First-principles data

formula  system  method  remark  result
gaseous MoCl3(OtBu)  name: (tert-butoxo)trichloromolybdenum  ωB97M-V//ωB97X-D3(BJ)  -  Mo 4d share of the extra electron's orbital in the relaxed anion 67 %; Cl 3p share of the extra electron's orbital in the relaxed anion 21 %; O 2p share of the extra electron's orbital in the relaxed anion 6 %; share of the extra electron's orbital in the relaxed anion that lies outside the free atoms' occupied shells 4 %; root-mean-square radius of the extra electron's orbital in the relaxed anion 1.7 Å
gaseous MoCl6  name: molybdenum hexachloride  ωB97M-V//ωB97X-D3(BJ)  -  Mo 4d share of the extra electron's orbital in the relaxed anion 59 %; Cl 3p share of the extra electron's orbital in the relaxed anion 38 %; root-mean-square radius of the extra electron's orbital in the relaxed anion 1.8 Å
gaseous Mo(MeCp)(CO)2  name: dicarbonyl(methylcyclopentadienyl)molybdenum  ωB97M-V//ωB97X-D3(BJ)  -  Mo 4d share of the extra electron's orbital in the relaxed anion 65 %; C 2p share of the extra electron's orbital in the relaxed anion 22 %; O 2p share of the extra electron's orbital in the relaxed anion 9 %; root-mean-square radius of the extra electron's orbital in the relaxed anion 1.9 Å
gaseous MoCpBr  name: bromo(cyclopentadienyl)molybdenum  ωB97M-V//ωB97X-D3(BJ)  -  Mo 4d share of the extra electron's orbital in the relaxed anion 66 %; Mo 5s share of the extra electron's orbital in the relaxed anion 26 %; root-mean-square radius of the extra electron's orbital in the relaxed anion 1.7 Å
gaseous MoMe6  name: hexamethylmolybdenum  ωB97M-V//ωB97X-D3(BJ)  -  Mo 4d share of the extra electron's orbital in the relaxed anion 88 %; H 1s share of the extra electron's orbital in the relaxed anion 9 %; root-mean-square radius of the extra electron's orbital in the relaxed anion 1.4 Å
gaseous MoSF3  name: trifluorosulfidomolybdenum  ωB97M-V//ωB97X-D3(BJ)  -  Mo 4d share of the extra electron's orbital in the relaxed anion 60 %; S 3p share of the extra electron's orbital in the relaxed anion 21 %; F 2p share of the extra electron's orbital in the relaxed anion 13 %; share of the extra electron's orbital in the relaxed anion that lies outside the free atoms' occupied shells 4 %; root-mean-square radius of the extra electron's orbital in the relaxed anion 1.6 Å
gaseous MoCp(CO)3  name: tricarbonyl(cyclopentadienyl)molybdenum  ωB97M-V//ωB97X-D3(BJ)  -  Mo 4d share of the extra electron's orbital in the relaxed anion 58 %; C 2p share of the extra electron's orbital in the relaxed anion 22 %; O 2p share of the extra electron's orbital in the relaxed anion 18 %; root-mean-square radius of the extra electron's orbital in the relaxed anion 1.9 Å
gaseous MoF5(NCO)  name: pentafluoro(isocyanato)molybdenum  ωB97M-V//ωB97X-D3(BJ)  a structure keeps a stray imaginary mode  Mo 4d share of the extra electron's orbital in the relaxed anion 61 %; F 2p share of the extra electron's orbital in the relaxed anion 22 %; N 2p share of the extra electron's orbital in the relaxed anion 5 %; share of the extra electron's orbital in the relaxed anion that lies outside the free atoms' occupied shells 6 %; root-mean-square radius of the extra electron's orbital in the relaxed anion 1.6 Å
gaseous MoF3(NH2)  name: amidotrifluoromolybdenum  ωB97M-V//ωB97X-D3(BJ)  -  Mo 4d share of the extra electron's orbital in the relaxed anion 74 %; F 2p share of the extra electron's orbital in the relaxed anion 20 %; share of the extra electron's orbital in the relaxed anion that lies outside the free atoms' occupied shells 5 %; root-mean-square radius of the extra electron's orbital in the relaxed anion 1.3 Å
gaseous MoF5  name: molybdenum pentafluoride  ωB97M-V//ωB97X-D3(BJ)  -  Mo 4d share of the extra electron's orbital in the relaxed anion 67 %; F 2p share of the extra electron's orbital in the relaxed anion 26 %; share of the extra electron's orbital in the relaxed anion that lies outside the free atoms' occupied shells 6 %; root-mean-square radius of the extra electron's orbital in the relaxed anion 1.3 Å
gaseous MoCl3(NH2)  name: amidotrichloromolybdenum  ωB97M-V//ωB97X-D3(BJ)  -  Mo 4d share of the extra electron's orbital in the relaxed anion 69 %; Cl 3p share of the extra electron's orbital in the relaxed anion 28 %; root-mean-square radius of the extra electron's orbital in the relaxed anion 1.7 Å